Computed values

a-InGaZnO4 at a low density of 5.24 g/cm³, In atom (bonded to 5 O at 2.04 to 2.29 Å), defect-free, melt-quenched sample 3
functional: LAK on r²SCAN geometries
remark: such values missed their lab check, which had only other elements; a learned potential made the glass; the sign means little, as η is near 1
C_Q (e²qQ/h) of ¹¹⁵In: 143 MHz